Within DFT-r2SCAN, PrFeOS2 in Pbcm (remark: 4f moments left out) is found to have a site magnetic moment (max.) of 3.44 μB, a magnetic polarization J of 0.00 T and a magnetic energy difference ΔE = E_other − E_FM (lowest-energy other order) of -213 meV per magnetic atom.
NbRaO3 in Pm-3m was studied in DFT-HSE06, where its site magnetic moment (max.) equals 0.13 μB and its magnetic polarization J equals 0.04 T.
Y4N3Br in R-3m was studied in r2SCAN+rVV10 (remark: the magnetic order is undecided), where its site magnetic moment (max.) equals 0.08 μB, its magnetic polarization J equals 0.06 T and its abs(P(E_F)) equals 49 %.
Al3Mn4Si5 in C2 was studied in DFT-r2SCAN, where its site magnetic moment (max.) equals 1.54 μB, its magnetic polarization J equals 0.00 T and its magnetic energy difference ΔE = E_other − E_FM (lowest-energy other order) equals -75.9 meV per magnetic atom.